At the r²SCAN+D3(BJ) level, YLuSe2F2 in R-3m (+1.6% biaxial strain in the (0001) plane) shows a hole conductivity effective mass (directional harmonic mean) of 0.445 m0. At the DFT-PBEsol level, orthorhombic ordered Sn$_{0.1}$Si$_{0.4}$Ge$_{0.5}$ in Imm2 (biaxially strained by +2% in the (001) plane, cell otherwise fixed) (remark: doubtful: the gap is so narrow that the bands may be inverted) shows a hole conductivity effective mass (directional harmonic mean) of 0.092 m0. According to PBEsol+D3, hexagonal RbLiSO$_{4}$ in P6$_{3}$ (remark: doubtful) has a hole conductivity effective mass (directional harmonic mean) of 3.550 m0. According to DFT-PBE, tetragonal zinc gallium telluride ZnGa$_{2}$Te$_{4}$ in I$\bar{4}$ (in the CdGa$_{2}$Te$_{4}$ lattice) has a hole conductivity effective mass (directional harmonic mean) of 0.246 m0. According to TPSS, monoclinic magnesium tin oxide MgSn$_{5}$O$_{6}$ in Pm (under 2.5 GPa pressure) has a hole conductivity effective mass (directional harmonic mean) of 0.779 m0. At the GLLB-SC level, trigonal ordered W$_{0.75}$Mo$_{0.25}$Se$_{1.5}$Te$_{0.5}$ in P3m1 (ε$_{biax}$ = +0.75% in the (0001) plane) shows a hole conductivity effective mass (directional harmonic mean) of 0.938 m0. According to DFT (r2SCAN), a two-dimensional crystal of ZrPI (ε$_{biax}$ = +2% in plane) has a hole conductivity effective mass (directional harmonic mean) of 2.309 m0, an elastic strain energy of 7.590 meV atom⁻¹ and a mean normal membrane stress (tension positive) of 1.320 N/m. According to DFT (r2SCAN), CsCaBr3 in P63/mmc has a hole conductivity effective mass (directional harmonic mean) of 1.590 m0.